Computed values

| Compound | Symmetry | Theory | Remark | Total magnetic moment per atom [μ_B/atom] |
|---|---|---|---|---|
| CaTiSi2O7·3H2O | P1 | r2SCAN | - | 0.00 |
| LiBO2 | Pca2_1 | r2SCAN | - | 0.00 |
| RaAc2Sn3O10 | P4/mmm | HSE06 | - | 0.00 |
| ZrPdIn | P-62m | r²SCAN+rVV10 | - | 0.00 |
| zinc-blende AlP | F-43m | r2SCAN | - | 0.00 |
| OsIr3PtBe3 | P4mm | PBEsol | - | 0.00 |
| SrTlPb2 | P4/mmm | PBEsol | - | 0.00 |
| ZnP2S4 | Cc | r2SCAN | - | 0.00 |
| Ga3BO6 | Cm | r2SCAN | - | 0.00 |
| K2BaBr4 | I-42d | r²SCAN+rVV10 | - | 0.00 |
| Zn2PCl | I-42d | r2SCAN | - | 0.00 |
| AcPtAu | P-6m2 | r2SCAN | - | 0.00 |
| NaLiPb2Te3 | R3m | r2SCAN | - | 0.00 |
| PbMoO4 | Cmcm | r2SCAN | - | 0.00 |
| ScTeCl | Cmcm | r²SCAN+rVV10 | - | 0.00 |
| KNa2Li(SO4)2 | C2/c | r2SCAN | - | 0.00 |
| LiCo2P2 | I4/mmm | PBEsol | - | 0.00 |
| Nd2MgTi4O12 | Pm | r2SCAN | 4f moments left out | 0.00 |
| TeO2 | I2_12_12_1 | r2SCAN | - | 0.00 |
| Zr6CoSn2 | P-62m | r2SCAN | - | 0.00 |
| CsZn4Sb3 | R-3c | r2SCAN | - | 0.00 |
| K2In2Al3F13 | P-1 | r²SCAN+rVV10 | - | 0.00 |
| TiBe5 | P6/mmm | r2SCAN | - | 0.00 |
| RbIBr2 | C2/m | r²SCAN+rVV10 | - | 0.00 |